Compound	System	Theory	Remark	Lattice constant a [Å]	Lattice constant b [Å]	Lattice constant c [Å]	Volume per formula unit [Å³]	Mean bond angle at the anions that join octahedra [degrees]
perovskite polymorph of BaTiO3	(001) thin film at a biaxial misfit strain of +3%, Amm2 symmetry, a ≤ b in pseudocubic notation	LDA	not checked against measurements	4.066	4.066	3.856	63.77	170.7